Simulation summary

With GGA-PBEsol, we obtain for Zr2ReIn (P4/mmm) a K0 of 138 GPa. Calculations on GaAl2N3 (Cmc2_1) with derived from r²SCAN and from AFQMC on cohesion (with the RPA's size correction) yield an AFQMC cohesive energy density of 0.5066 eV/Å³. With r2SCAN meta-GGA, we obtain for Sr2LaIrO6 (R-3) a largest local moment of 0.89 Bohr magnetons, a μ0M of 0.16 T, an absolute value of the spin polarization at EF of 100 % and a min(E_non-FM) − EFM of 12 meV per magnetic atom. Calculations on Au2BrCl3 (P-1) with r²SCAN+rVV10 yield a formation enthalpy of -0.28 eV/atom. Calculations on Mn3InC (Pm-3m) with r2SCAN meta-GGA yield a crystal density of 7.10 g/cm3, a signed distance to the hull of all other phases (positive above) of -43 meV atom⁻¹, an E_coh of 4.05 eV/atom and a density of states at the Fermi level of 0.47 per eV per atom. Calculations on Al2SbAs (I-42d) with HSE06 hybrid DFT yield a computed min. direct gap of 1.83 eV and a computed Eg (with SOC) of 1.68 eV. With r2SCAN meta-GGA, we obtain for LaHfRh (P4/nmm) a crystal density of 9.58 g/cm3, a signed distance to the hull of all other phases (positive above) of -6 meV atom⁻¹, an E_coh of 5.89 eV/atom and a density of states at the Fermi level of 0.99 per eV per atom. Calculations on AgCdVO4 (Cmcm) with HSE06 hybrid DFT yield a computed min. direct gap of 3.83 eV. With r2SCAN meta-GGA, we obtain for a LaAu(001) slab (Pnma) a vacuum work function of 2.84 eV. With r2SCAN meta-GGA, we obtain for Pb3Mn3(TeO6)(PO4)2 (P321) a computed min. direct gap of 2.15 eV. With derived from G0W0@HSE06, we obtain for Tl2Sr2O5 (Ima2) (start: HSE06) an Eg(G0W0) − Eg(HSE06) of 0.54 eV. With r2SCAN meta-GGA, we obtain for B6P (R-3m) a dω/dP of the highest-frequency Γ-point mode of 6.24 cm⁻¹ per GPa, a Grüneisen parameter γ of the highest Γ-point mode of 1.21, a dω/dP of the highest Raman-active mode of 6.24 cm⁻¹ per GPa, a smallest zone-centre mode Grüneisen parameter γi (ω > 50 cm⁻¹) of -0.09, a B (hydrostatic compression) of 207 GPa and a highest Γ-point phonon frequency without LO–TO splitting of 1061 1/cm.